DFT results

When a H interstitial defect (H(i)) in Au in Fm-3m, No. 225 (in the lowest-energy configuration along its migration path) is calculated with RPBE (remark: the same calculation in PBEsol missed its lab check), the isotropic elastic dipole (positive for lattice expansion) is 3.9 eV.

We ran DFT-r2SCAN on Co on Ge's site in diamond-cubic Ge in Fd-3m (in its lowest form at each charge) and found that its triply degenerate eigenvalue of the elastic dipole tensor (q = -2, EF = Ev, > 0 for dilatation of the crystal) is -1.2 eV.

When a P substitutional on Al (P(Al)) in B2 NiAl in Pm-3m, No. 221 is calculated with RPBE (remark: not checked against measurements), the isotropic elastic dipole (positive for lattice expansion) is -1.8 eV.

We ran DFT-PBEsol on a B interstitial defect (B(i)) in face-centered cubic Pt (in the lowest-energy configuration along its migration path) (remark: this method missed its lab check) and found that its isotropic elastic dipole (positive for lattice expansion) is 16.4 eV.

We ran DFT-r2SCAN on a Mg substitutional on Co (Mg(Co)) in fluorite-type CoSi2 (remark: not checked against measurements) and found that its isotropic elastic dipole (positive for lattice expansion) is 18.4 eV.

We ran DFT-PBEsol on substitutional Ru (Ru(Fe)) in bcc Fe in Im-3m, No. 229 (remark: the same calculation in RPBE missed its lab check) and found that its isotropic elastic dipole (positive for lattice expansion) is 6.4 eV.

When Ti on Ni's site in NiSi2 in Fm-3m is calculated with DFT-PBEsol (remark: not checked against measurements), the isotropic elastic dipole (positive for lattice expansion) is 10.7 eV.

When a N substitutional on Si (N(Si)) in zinc-blende Si0.5Ge0.5 in F-43m, No. 216 (ordered alloy, ground-state structure in each charge state) is calculated with DFT-HSE06 (remark: not checked against measurements), the isotropic elastic dipole in charge state 0 (positive for lattice expansion) is -11.3 eV.

When Cr on Ti's site in rock-salt TiN in Fm-3m is calculated with DFT-r2SCAN (remark: not checked against measurements), the isotropic elastic dipole (positive for lattice expansion) is -1.9 eV.

We ran DFT-r2SCAN on substitutional Pd (Pd(Cu)) in fcc Cu (remark: the same calculation in PBEsol missed its lab check) and found that its isotropic elastic dipole (positive for lattice expansion) is 4.1 eV.

We ran DFT-HSE06 on an Ir substitutional on Si (Ir(Si)) in 3C-SiC (most stable geometry for each charge state) (remark: not checked against measurements) and found that its triply degenerate eigenvalue of the elastic dipole tensor (q = +1, EF = Ev, > 0 for dilatation of the crystal) is 7.6 eV.

We ran DFT-r2SCAN on interstitial Ge in zinc-blende GaAs in F-43m (in the lowest form on its migration path) (remark: this method missed its lab check) and found that its triply degenerate eigenvalue of the elastic dipole tensor (q = +2, EF = Ev, > 0 for dilatation of the crystal) is 10.6 eV.

When a Bi substitutional on Ti (Bi(Ti)) in anatase (TiO2) (most stable geometry for each charge state) is calculated with DD-r2SCAN (remark: not checked against measurements), the triply degenerate eigenvalue of the elastic dipole tensor (q = +1, EF = Ev, > 0 for dilatation of the crystal) is 15.0 eV.

We ran DFT-r2SCAN on a H interstitial defect (H(i)) in cubic ZrN (in the lowest-energy configuration along its migration path) (remark: not checked against measurements) and found that its isotropic elastic dipole (positive for lattice expansion) is 4.8 eV.

When Au on Al's site in Al in Fm-3m is calculated with RPBE (remark: the same calculation in PBEsol missed its lab check), the isotropic elastic dipole (positive for lattice expansion) is 0.0 eV.

When a W vacancy (V(W)) in W in Im-3m, No. 229 (in the lowest-energy configuration along its migration path) is calculated with DFT-r2SCAN (remark: the same calculation in PBEsol missed its lab check), the isotropic elastic dipole (positive for lattice expansion) is -10.9 eV.

We ran DFT-r2SCAN on a Fe substitutional on B (Fe(B)) in c-BN (most stable geometry for each charge state) (remark: not checked against measurements) and found that its triply degenerate eigenvalue of the elastic dipole tensor (q = -1, EF = Ev, > 0 for dilatation of the crystal) is 25.9 eV.

We ran RPBE on substitutional Zr (Zr(Ag)) in fcc Ag (remark: the same calculation in PBEsol missed its lab check) and found that its isotropic elastic dipole (positive for lattice expansion) is 1.5 eV.

We ran DFT-PBEsol on substitutional Nb (Nb(Rh)) in fcc Rh (remark: this method missed its lab check) and found that its isotropic elastic dipole (positive for lattice expansion) is 6.2 eV.

We ran DFT-PBEsol on a Nb vacancy (V(Nb)) in body-centered cubic Nb (remark: this method missed its lab check) and found that its isotropic elastic dipole (positive for lattice expansion) is -9.0 eV.

We ran DD-r2SCAN on a Ca-site vacancy (V(Ca)) in cubic CaF2 (most stable geometry for each charge state) (remark: not checked against measurements) and found that its triply degenerate eigenvalue of the elastic dipole tensor (q = -2, EF = Ev, > 0 for dilatation of the crystal) is 10.3 eV.

When a vanadium substitutional on Al in B2 RuAl is calculated with RPBE (remark: not checked against measurements), the isotropic elastic dipole (positive for lattice expansion) is -0.3 eV.

When Pd on Si's site in diamond cubic Si in Fd-3m (in its lowest form at each charge) is calculated with DD-r2SCAN, the triply degenerate eigenvalue of the elastic dipole tensor (q = +2, EF = Ev, > 0 for dilatation of the crystal) is -0.3 eV.

We ran RPBE on an In substitutional on Sc (In(Sc)) in L12 Al3Sc (remark: not checked against measurements) and found that its isotropic elastic dipole (positive for lattice expansion) is 5.4 eV.